Formula & System & Theory & Remark & Result \\
\hline
In-doped rocksalt Ga$_{0.75}$Sc$_{0.25}$N with 2.08% of the cation sites substituted & σ = 0, single SQS configuration, Ga$_{35}$Sc$_{12}$InN$_{48}$ & r2SCAN+rVV10 & - & unit-cell volume per cation site 19.87 Å3 \\
Nb(110) at a terrace loading of 3.3 Cl/nm² & etch step *NbO + *Cl → NbOCl(g) (the Nb is an adatom, and takes Cl from the terrace), periodic surface cell, 1.23 nm² in area & RPBE//r2SCAN+rVV10 & not checked against measurements & reverse reaction barrier with the products still adsorbed 0.18 eV \\
diffusion of the Co vacancy along the coincidence interface of Si-terminated CoSi2(111) with Ti(0001) & 7:12 interface supercell, azimuthal rotation 10.9°, misfit strain of -2.2% and -2.2% taken up by Ti & PBEsol & the same calculation in r2SCAN missed its lab check; an idealized interface; may depend on the cell's width; metastable, as the host can rebuild around the defect; not relaxed in its magnetic state; the interface was relaxed in a higher electronic state & energy change on moving the defect from bulk CoSi$_{2}$ to the boundary (negative if energetically favourable) -0.31 eV \\
amorphous TiO$_{2}$ film surface with an areal OH density of 4.1/nm² & reaction O-[C3H9Si]* + Hf(NMe2)4 → O-Hf(NMe2)3* + [C3H9Si]NMe2 (Hf(NMe2)4 = tetrakis(dimethylamido)hafnium) at a full inhibitor layer of (dimethylamino)trimethylsilane (bound by SiMe3(NMe2) + H* → SiC3H9* + C2H7N; 3.4 per nm²), less one molecule per cell,, A = 1.46 nm², P = 10 Pa & transition-state theory on r2SCAN+rVV10 & not checked against measurements; an unconfirmed saddle; one patch of a glass that a learned potential made; with estimated vibrations & log10 of the net turnover frequency in s⁻¹ at 150 °C, neglecting competing reactions -18.7; log10 of the net turnover frequency in s⁻¹ at 250 °C, neglecting competing reactions -16.3; log10 of the net turnover frequency in s⁻¹ at 350 °C, neglecting competing reactions -14.7 \\
gas-phase reaction e + CHClBr → CHCl + Br⁺ + 2e & - & PBE0-D3(BJ)//ωB97X-D3(BJ) & not checked against measurements; a ground state's spin is unsure & 0 K thermochemical threshold energy 15.02 eV \\
MgO in the rock-salt structure & R$\bar{3}$m film, (111) orientation, epitaxially clamped to NbN & r2SCAN+rVV10 & not checked against measurements & fractional contribution of oxygen to the valence band edge 0.99; CBM Mg fraction 0.50; CBM O fraction 0.50 \\
gas-phase dissociation LiMe → Li + CH3 & - & B2GP-PLYP-D3(BJ)//ωB97X-D3(BJ) & not checked against measurements & bond dissociation energy D_0 1.92 eV \\
Si$_{0.5}$Ge$_{0.5}$(100)-2×1 with one F saturating the dangling bond of each dimer atom & etch step (*Ge)(*GeF)(*Si)SiF + HF(g) → (*GeF)(*Si)SiF2 + *GeH (HF breaking the Si-Ge back bond), Si site with initial bond lengths Si–F 1.59 Å, Si–Si 2.35 Å, Si–Ge 2.39 and 2.47 Å, cleavage of the 2.39 Å bond, 1.22 nm² surface cell & HSE06-D3(BJ)//r2SCAN+rVV10 & not checked against measurements; one random arrangement of the alloy & energy change on adsorption of the intact reactant (negative if bound) -0.46 eV; product energy minus the sum of the isolated reactant energies -0.43 eV \\
splitting of adsorbed C$_{2}$H$_{2}$ into adsorbed CHC and one hydrogen adatom on the Al-terminated (001) face of theta-phase CuAl$_{2}$ precovered with oxygen at an areal density of 13.7 atoms/nm² & slab area 1.46 × 10⁻¹⁴ cm² per cell & optB88-vdW//rev-vdW-DF2 & the same calculation in rev-vdW-DF2 missed its lab check on clean surfaces' barriers; the surface itself rearranges; the layer rearranges into a lower form than its reference; an adsorbed state may be short-lived; the layer has a lower arrangement that the search missed; counts from the reactant's rearranged layer; may include a further rebuilding of the surface & energy barrier for the surface reaction from the adsorbed initial state 2.05 eV \\
O vacancy in amorphous In–Ga–Zn–O with a cation ratio In:Ga:Zn of 1:3:6 & mean across sites & DD-PBE0 + transition-state theory with r2SCAN prefactors & a learned potential made the glass; not checked against measurements & log10 of the vacancy hop rate (s⁻¹), lowest-barrier hop, charge state +2, 100 °C 3.1; log10 of the vacancy hop rate (s⁻¹), lowest-barrier hop, charge state +2, 250 °C 6.0; log10 of the vacancy hop rate (s⁻¹), lowest-barrier hop, charge state +2, 400 °C 7.6 \\
the gas-phase dissociative electron attachment e⁻ + SnH2F → SnHF + H⁻ & - & B2GP-PLYP-D3(BJ)//ωB97X-D3(BJ) & not checked against measurements & 0 K thermochemical threshold energy 0.91 eV \\
CNH$_{2}$* → CNH* + H* on the Al-terminated RuAl(100) surface & - & RPBE//rev-vdW-DF2 & not checked against measurements & energy of reaction with all species adsorbed separately -0.40 eV \\